Calculated properties

monoclinic (P21/c) ZrO2 with Gd on 6.25% of the cation sites and Ta on 6.25% of the cation sites, stress-free, one quasi-random Zr28Gd2Ta2O64 cell | r2SCAN+rVV10 | effective coordination number of O: 3.4 | mean bond length of O: 2.141 Å